According to transition-state theory on rev-vdW-DF2//r2SCAN+rVV10, the reaction MoO2Cl2 → MoO2Cl* + Cl* at a full inhibitor layer of trimethoxy(propyl)silane (bound by Si(nPr)(OMe)3 → SiC6H15O3* + ½ H2; 1.8 per nm²), less one molecule per cell, on clean Pt(111) surface (at a gas pressure of 10 Pa, in a 1.67 nm² simulation cell) (remark: not checked against measurements; an unconfirmed saddle; with estimated vibrations) has a log k_b (base 10, backward reaction, s⁻¹) at 400 °C of 11.6 and a log₁₀ of the forward reaction rate per surface site (s⁻¹) at 400 °C, back reaction ignored of 4.2.
According to r2SCAN+rVV10, C5H5N adsorbed on clean Pd(111) (molecular adsorption, coverage 0.95 nm⁻²) (remark: this method missed its lab check) has an adsorbate binding energy E_b (more negative = stronger binding) of -2.28 eV.
At the ωB97X-D3(BJ) level, gaseous InH(NEtMe)⁺ (singlet, cation of: (ethylmethylamido)hydridoindium) shows a r(In-H) (center to ligand) of 1.647 angstrom, an In-N internuclear distance of 1.926 angstrom and an angle subtended at In by H and N of 178 °.
At the LC-ωPBE-D3(BJ)/SMD//B3LYP-D4 level, aqueous-phase scission of the germanium–oxygen bond in GeF3-OGe(OH)3 (a molecular model for GeO2) by the HF2⁻ ion (3 added explicit waters, c(etchant) = 1 mol/L, along the associative path) (remark: this method missed its lab check) shows a ΔG‡ at 25 °C (maximum rise in G from the reactants or any prior on- or off-path minimum) of 46.1 kJ mol⁻¹ and a log10 of the Eyring rate constant per bond (s⁻¹) at 25 °C and 1 M etchant of 4.7.
According to rev-vdW-DF2, an adlayer of iPr-amd on Co(0001) (1.33 nm² cell, iPr-amd: N,N'-diisopropylacetamidinate) has a φ (coverage 0.8 nm⁻²) of 3.99 eV, an adsorbate Bader charge, averaged over the adlayer, at 0.8 adsorbates/nm² of -0.46 e, a φ (coverage 1.5 nm⁻²) of 3.46 eV, an adsorbate Bader charge, averaged over the adlayer, at 1.5 adsorbates/nm² of -0.63 e, a φ (coverage 2.3 nm⁻²) of 3.02 eV and an adsorbate Bader charge, averaged over the adlayer, at 2.3 adsorbates/nm² of -0.74 e.
According to HISS, O-vacancy defect near the interface of an amorphous ZrO2 film on amorphous SiO2 (2.7 Å deep in amorphous ZrO2 measured from interface 1, site bonded to 3 Zr atoms, Fermi level at its own VBM, O2 molecules as reservoir) (remark: one site in one model; includes a wider rearrangement of the stack; not converged with the cell's size; not checked against measurements) has an E^f (q = +1) of 0.70 eV and an E^f (q = 0) of 6.13 eV.
According to r2SCAN-D4/SMD//B3LYP-D4, the aqueous reaction HCl + Sn(OH)3(OIn(OH)2(H2O)) → InCl(OH)2(H2O) + Sn(OH)4 (undissociated molecules at 1 mol/L in pure water, no explicit solvent) (remark: checked against only a few measurements) has a reaction Gibbs energy Δ_rG at 25 °C of -87.5 kJ mol⁻¹.
At the B3LYP-D4/C-PCM level, the first intermediate in the aqueous cleavage of the Si-O bond of Si(OH)3-OGe(OH)3 (a cluster model of SiGe's oxide) by water (helped by H3PO4) (3 further explicit waters, etchant at 1 mol/L, associative path; at this point: adduct) shows a Si–O distance to the leaving group of 1.641 angstrom.
According to GGA-PBEsol, the band of the Si-O stretch of OH bonded to Si (mixed with the bend of OH bonded to Si; motion of the slab's own bonds; 4 modes per cell) at the reacting site before the step O-H* + RuCp2 → O-Ru(C5H5)* + CpH on (101)-oriented alpha-cristobalite SiO2 with 4.9 Q3 Si-OH surface sites per nm² (A_cell = 1.6 nm²) (remark: not checked against measurements) has an integrated IR absorption intensity per cell, polarised along the surface normal of 300 km/mol.
According to RPBE on rescaled r2SCAN geometries, an additional F atom in a-Ru50Ta50 (in one cell, at the highest saddle of the easiest endless path, with nearby atoms Ta 2.07, Ta 2.08, Ru 2.18 Å away, without zero-point energy) (remark: not checked against measurements; a saddle's energy may be too low, if the glass itself settled; for H in metallic glasses such barriers are mostly above the measured ones; a learned potential made the glass) has a permeation activation energy (per atom, referenced to gas-phase F2) of -0.18 eV and an activation barrier for diffusion of 1.71 eV.
According to r2SCAN-D4//ωB97X-D3(BJ), the ionizing electron–Ga(OAc)2 collision in the gas phase that yields the Ga(OAc) cation, a neutral OAc fragment and 2 free electrons (remark: not checked against measurements) has a thermodynamic energy threshold E_thr at 0 K of 11.02 eV.
According to ωB97M-V//ωB97X-D3(BJ), the gas-phase ion-pair formation e⁻ + InH2(tBu) → InH2⁻ + tBu⁺ + e⁻ (remark: not checked against measurements) has a thermodynamic energy threshold E_thr at 0 K of 7.46 eV.